DFT results

orthorhombic Mo1 O4 W1 (Cmmm, No. 65), temperature: 100 / r²SCAN+U / relative weight of four-phonon processes in the scattering of heat-conducting phonons at 100 K (r2SCAN+U Boltzmann transport): 1.1 % / r2SCAN+U BTE phonon MFP at 50% thermal conductivity accumulation at 100 K: 734.3 nm